Computed values

RbKMgH4 (I4mm) by DFT-PBEsol -> electron effective mass 0.44 m_e
Cu1 Sc5 Zn4 (P4/mmm) by DFT (LDA) -> density of states within about 0.2 eV of the Fermi level 0.957 states/eV per atom
Ba3PtAs4 (C2/m), Pd substituting for Pt, 1 in 5 by DFT-r2SCAN -> lattice constant a 7.783 Å, lattice constant b 16.23 Å, lattice constant c 5.128 Å, mean distance from the doped site to its 4 nearest neighbours 2.525 Å, change in volume per atom 0.131 %
N1 O2 Sr1 Ta1 (Pmc21) by DFT-PBEsol -> formation energy -2.52 eV/atom
rhombohedral barium titanium oxide, Na incorporated on the Ti sublattice (Na_Ti), substituted fraction x = 1/7 by rMS-RPBEl (remark: doubtful: it includes the strain energy of another functional's geometry) -> substitution energy 9.51 eV
As3 P1 Sc8 Se4 (R-3m), B incorporated on the Se sublattice (B_Se) (site 1 of 2), substituted fraction x = 1/8 by DFT-PBEsol -> density of states within about 0.4 eV of the Fermi level 0.305 states/eV per atom
Sb1 Te2 Ti2 (R-3m), neutral Sb self-interstitial (Sb_i), 35-site supercell by HSE06+D3(BJ) -> density of states within about 0.4 eV of the Fermi level 0.477 states/eV per atom
HfCoAl (P31m), neutral Co vacancy (6-fold site), 27-atom cell by vdW-DF-cx -> density of states within about 0.4 eV of the Fermi level 0.682 states/eV per atom
Hf2 S5 Se1 Sn1, two-dimensional structure by DFT-PBEsol -> ionization potential 6.21 eV
Co1 Sc1 Si2 Ti1 (C2/m), neutral Sc on the Ti site (Sc_Ti), 30-site supercell by DFT-r2SCAN -> density of states within about 0.4 eV of the Fermi level 0.589 states/eV per atom
Al6 Sc2 Zr1 (P6/mmm), (10-10) surface, 6.6 Å thin film by r2SCAN+rVV10 -> density of states within about 0.2 eV of the Fermi level 0.550 states/eV per atom
Ag1 Mn1 S4 Ti1 (Imma), Zr incorporated on the Ti sublattice (Zr_Ti), substituted fraction x = 1/4 by TM (remark: doubtful: it includes the strain energy of another functional's geometry) -> substitution energy -0.61 eV
Ru1 Zr4 (I4/m), (101) surface, 12.1 Å thin film by HSEsol -> density of states within about 0.2 eV of the Fermi level 0.768 states/eV per atom
Pb8S5SeTe2 (P2/m), neutral Te-on-S antisite (site 3 of 3), 32-atom cell, from the pure elements by DFT-HSE06 (remark: doubtful: it includes the strain energy of another functional's geometry) -> formation energy 0.17 eV
Ag1 As2 Na5 S8 (Pm) by M08-HX -> onset of strong absorption (10 per μm) 5.519 eV, reflectance at 589 nm 8.790 %, refractive index at 589 nm 1.843, refractive index at 193 nm 2.108, extinction coefficient at 193 nm 0.430
O1 Sc2 Sn2 Ti2 (I4/mmm), (100) surface, 6.2 Å thin film by MACE-MPA-0 (machine-learned potential) -> surface energy 1.24 J/m2